Simulation summary

Crystal, Space group, Theory, Remark, Result
CuAu-type NiPt, -, GGA-PBEsol, doubtful, magnetocrystalline anisotropy (positive for an easy axis) 0.544 meV/atom; magnetocrystalline anisotropy per volume (positive for an easy axis) 6.791 MJ/m³
MnCrPt6, "P4/mmm, No. 123", LDA, doubtful, magnetocrystalline anisotropy (positive for an easy axis) -0.010 meV/atom; magnetocrystalline anisotropy per volume (positive for an easy axis) -0.116 MJ/m³
Tl2MnBr6, "Fm-3m, No. 225", GGA-PBEsol, -, magnetocrystalline anisotropy (positive for an easy axis) 0.000 meV/atom; magnetocrystalline anisotropy per volume (positive for an easy axis) 0.000 MJ/m³; orbital moment of the most magnetic element 0.055 μB; Poisson's ratio (Hill average) 0.317; longitudinal speed of sound in a polycrystal 2.296 km/s; transverse speed of sound in a polycrystal 1.189 km/s
MnPt5As, P4/mmm, GGA-PBEsol, doubtful, magnetocrystalline anisotropy (positive for an easy axis) -0.142 meV/atom; magnetocrystalline anisotropy per volume (positive for an easy axis) -1.469 MJ/m³